Computed values

## TaPt6Al [P4/mmm], neutral Al-on-Pt antisite (next to 8 Pt and 4 Ta), 32-atom cell
rVV10 results
average DOS within approximately ±0.4 eV of the Fermi level: 0.509 states/eV per atom

## Ti5Sn3 [P63/mcm], Y substituting for Ti (15-fold site), 1 in 20
PBEsol results
average DOS within approximately ±0.4 eV of the Fermi level: 0.896 states/eV per atom

## Al3RuNb8C4 [Imm2], neutral Va_{Nb} (site 2 of 4), 32-atom cell
HSE06 results
average DOS within approximately ±0.4 eV of the Fermi level: 0.311 states/eV per atom

## Co3Y2Ge [R-3m], Sc_{Y}, 1 in 8
r2SCAN results
average DOS within approximately ±0.4 eV of the Fermi level: 1.030 states/eV per atom